Computed values

1. CdZn3Pd3Ba3Si2 [Cm, monoclinic]: PBEsol Cd-site bond length averaged over the 6 nearest neighbours 2.656 Å
2. Cd3S2Se [C2/c]: r²SCAN Cd-site bond length averaged over the 6 nearest neighbours 2.767 Å